With py-sc-fermi, on r²SCAN's energies with HSE06's band edges, we obtain for Zn4B6O13 (space group I-43m, no. 217) (remark: for the dopant alone) an EC − EF at 300 K of 1.77 eV.